First-principles data

## CoFeTi4S8 [P-1, no. 2]
r2SCAN results
elastic constant (C44): 53.7 GPa
elastic constant (C55): 58.9 GPa
elastic constant (C66): 56.9 GPa
elastic constant (C14): -2.5 GPa
elastic constant (C15): -2.2 GPa
elastic constant (C16): 7.6 GPa

## Sc2Pt2GaAl3 [Cm, no. 8]
r2SCAN results
elastic constant (C46): 2.0 GPa

## CeRhAl [Pnma, no. 62]
r2SCAN results
elastic constant (C44): 30.9 GPa
elastic constant (C55): 31.3 GPa
elastic constant (C66): 46.4 GPa

## CuZn2MnS4 [I-42m]
r2SCAN results
elastic constant (C11): 89.5 GPa
elastic constant (C12): 67.2 GPa
elastic constant (C13): 64.5 GPa
elastic constant (C33): 102 GPa
elastic constant (C44): 36.6 GPa
elastic constant (C66): 31.1 GPa

## PbPd2O4 [I41/a]
r2SCAN results
elastic constant (C11): 193 GPa
elastic constant (C12): 111 GPa
elastic constant (C13): 76.0 GPa
elastic constant (C33): 233 GPa
elastic constant (C44): 54.2 GPa
elastic constant (C66): 56.0 GPa

## SrMg4Sn3 [P4/mmm, no. 123]
r2SCAN results
elastic constant (C11): 91.0 GPa
elastic constant (C12): 12.3 GPa
elastic constant (C13): 26.6 GPa
elastic constant (C33): 84.3 GPa
elastic constant (C44): 29.0 GPa
elastic constant (C66): 20.3 GPa

## VNiPd2 [I4/mmm, no. 139]
r2SCAN results
elastic constant (C11): 266 GPa
elastic constant (C12): 163 GPa
elastic constant (C13): 155 GPa
elastic constant (C33): 268 GPa
elastic constant (C44): 120 GPa
elastic constant (C66): 146 GPa

## Ag3GeTe4 [I-42m]
r2SCAN+rVV10 results
elastic constant (C11): 55.6 GPa
elastic constant (C12): 44.5 GPa
elastic constant (C13): 45.8 GPa
elastic constant (C33): 58.1 GPa
elastic constant (C44): 14.4 GPa
elastic constant (C66): 13.6 GPa

## BaCa2MgAu4 [R-3m, no. 166]
r2SCAN results
elastic constant (C11): 54.1 GPa
elastic constant (C12): 41.5 GPa
elastic constant (C13): 28.3 GPa
elastic constant (C33): 43.7 GPa
elastic constant (C44): 12.5 GPa
elastic constant (C14): 5.2 GPa

## Ba3AlSe4Cl [Pnma, no. 62]
r2SCAN+rVV10 results
elastic constant (C11): 59.9 GPa
elastic constant (C12): 26.9 GPa
elastic constant (C13): 24.9 GPa
elastic constant (C22): 76.7 GPa
elastic constant (C23): 29.1 GPa
elastic constant (C33): 59.6 GPa

## YZr9O20 [P1]
r2SCAN results
elastic constant (C24): 38.7 GPa
elastic constant (C25): -20.7 GPa
elastic constant (C26): -63.8 GPa
elastic constant (C34): 1.7 GPa
elastic constant (C35): 69.5 GPa
elastic constant (C36): -20.8 GPa

## La2Rh4InSn3 [P-4m2, no. 115]
r2SCAN results
elastic constant (C11): 149 GPa
elastic constant (C12): 91.7 GPa
elastic constant (C13): 106 GPa
elastic constant (C33): 152 GPa
elastic constant (C44): 26.9 GPa
elastic constant (C66): 29.0 GPa